HSE06+D3(BJ) run on Nb2SSeTe2 [P3m1], P3m1 order with 27% unlike pairs finished: calculated band-gap energy = 0.00 eV
HISS run on CSe2 [#136] finished: calculated min. direct gap = 3.519 eV
r2SCAN meta-GGA run on Pt2TaS4Te2 [#12] finished: lattice parameter a = 18.67 Å, lattice parameter b = 3.620 Å, lattice parameter c = 6.394 Å, ρ = 7.399 g/cm^3, mean NN distance = 2.481 Å, ∠(a, c) of the conventional cell = 97.58 degrees
DFT (PBEsol) run on HgZn2Co3Zr3 [#38], biaxial ε_∥ = -4.5%, (001) plane finished: DOS within ~0.4 eV of E_F = 0.803 states/eV per atom, electron spin polarization in an energy window around E_F = -1.32 %, maximum atom-resolved spin moment = 0.269 Bohr magnetons, strain energy per atom = 34.20 meV/atom, average in-plane stress (σ_xx + σ_yy)/2 (tensile > 0) = -7.849 GPa
PBE0 run on Sr4GeSeBr2 [P2/m], on the lattice of Sr4GeSeI2 finished: optical absorption threshold at 10 per micron = 2.128 eV, R(589 nm) = 22.06 %, refractive index at a wavelength of 589 nm = 2.682, extinction coefficient κ (λ = 589 nm) = 0.456, refractive index at a wavelength of 193 nm = 1.709, extinction coefficient κ (λ = 193 nm) = 1.095
WC run on Bi4SnS7 [#8], under uniaxial strain of -1.5% in the [100] direction finished: effective mass of electrons = 0.25 m_0
MACE-MPA-0 (machine-learned potential) run on Zn4RuMn [#71] (remark: not the ground state) finished: volume = 14.0 Å³ per atom
DFT (PBEsol) run on PtEu2 [#225] finished: volume = 28.4 Å³ per atom
SevenNet-l3i5 (machine-learned potential) run on Ta3ZnN [Cmcm] finished: lowest optical-branch frequency at the BZ center (negative for an imaginary mode) = 62.23 cm⁻¹
r2SCAN meta-GGA run on Ni5Pt3Ge3Si5 [#8], at p = 9 GPa finished: volume = 13.0 Å³ per atom
PET-MAD-S 1.6 (machine-learned potential) run on Rh2Ta [#65], biaxial ε_∥ = +1.5%, (100) plane finished: volume = 15.1 Å³ per atom
PET-MAD-S 1.6 (machine-learned potential) run on ordered Li2Si0.5Ge0.5S3 [#8], biaxial ε_∥ = -1.5%, (001) plane finished: strain energy per atom = 2.120 meV/atom, average in-plane stress (σ_xx + σ_yy)/2 (tensile > 0) = -1.194 GPa
TM run on GaSc2YN4 [#1], ordered P1 structure with 50% unlike-atom pairs (remark: doubtful: it includes the strain energy of another functional's geometry) finished: formation energy per atom = -1.42 eV/atom
AM05 run on AuW3 [#223], under uniaxial strain of -1.6% in the [111] direction (remark: doubtful) finished: DOS within ~0.2 eV of E_F = 0.606 states/eV per atom, strain energy per atom = 1.532 meV/atom
PET-OMat-S (machine-learned potential) run on Ru2V2Ti2ScZr [#115] finished: bulk modulus B_0 = 131 GPa
PET-OMat-S (machine-learned potential) run on TaY3O7 [#63], biaxial ε_∥ = -1%, (010) plane finished: strain energy per atom = 2.632 meV/atom, average in-plane stress (σ_xx + σ_yy)/2 (tensile > 0) = -3.192 GPa
DFT (PBEsol) run on Sc4AgLi3Se8 [#164], fixed Li3AgLu4Se8 cell finished: mean NN distance = 2.760 Å, average Sc-site bond length (6 nearest neighbors) = 2.732 Å
r2SCAN meta-GGA run on ordered YTa0.5Nb1.5Ge2 [#21] finished: lattice parameter a = 5.701 Å, lattice parameter b = 11.98 Å, lattice parameter c = 5.700 Å, ρ = 7.913 g/cm^3, mean NN distance = 2.678 Å
HSE06 hybrid DFT run on Si2Te3 [P1] finished: calculated band-gap energy = 0.00 eV; vs measured: Si2Te3 (hexagonal, P-31c): band gap = 1.89 eV
vdW-DF3-opt1 run on Al2Co [#225] (remark: without LO-TO splitting) finished: highest phonon wavenumber at q = 0 (without LO–TO splitting) = 327 cm⁻¹
r2SCAN meta-GGA run on Cu3Ni4 [#139] finished: DOS within ~0.2 eV of E_F = 0.920 states/eV per atom, electron spin polarization in an energy window around E_F = -62.81 %, maximum atom-resolved spin moment = 0.647 Bohr magnetons
optB88-vdW run on Mn5Ge [#155] (remark: not the ground state) finished: calculated band-gap energy = 0.00 eV
GLLB-SC run on 4H-ZnS [P63mc], +3.6% shear strain between [0001] and [1-100] finished: calculated min. direct gap = 3.496 eV; vs measured: unstrained ZnS (4H, P63mc): band gap = 3.85 eV
MACE-MPA-0 (machine-learned potential) run on V2MoC [#63] finished: formation energy per atom = -0.22 eV/atom